- hcp Ru(0001) / 3 atomic planes of O-terminated rutile RuO2(100) / hcp Ru(0001) junction, bottom-to-top order, commensurate at 12:5:12 surface unit cells, ≤3% strain, close-packed directions aligned: DFT-r2SCAN (remark: this method missed its lab check; an idealized interface; a layer is distorted or partly rebuilt; a lower structure may exist) work of adhesion (W$_{adh}$) of the RuO$_2$ interlayer to the lower Ru 3.40 J m⁻²
- the B20 CoSi(001) / 7 atomic planes of Ta-terminated rock-salt TaN(111) / B20 CoSi(001) junction, listed from the bottom up, matched at 5:12:5 surface cells, strained by up to 2.7%, each crystal's close-packed rows turned from the last one's by 7° then 7°: RPBE (remark: the same calculation in r2SCAN missed its lab check; an idealized interface) W$_{ad}$ at the lower CoSi/TaN interface 3.73 J m⁻²
- fcc Ir(111)/hcp Ru(0001) (7 atomic layers)/fcc Ir(111) stack, listed from the bottom up, strained by up to 0.4%, close-packed rows parallel, the two leads twinned: RPBE (remark: the same calculation in r2SCAN missed its lab check; an idealized interface) work of adhesion between the ruthenium and the upper iridium 4.63 J m⁻²
- the fcc Cu(111) / L12 Ni3Si(111) junction, listed from the bottom up, matched at 4:1 surface cells, strained by up to 1.6%, close-packed rows parallel: DFT-PBEsol (remark: the same calculation in r2SCAN missed its lab check; an idealized interface) Cu/Ni$_3$Si work of adhesion, Cu lower and Ni$_3$Si upper 3.60 J m⁻²